Formula, Space group, Functional, Computed E_g (direct) [eV], Computed band gap including spin-orbit coupling [eV]
CsPdHCl6, P-1, HSE06, 2.29, 2.25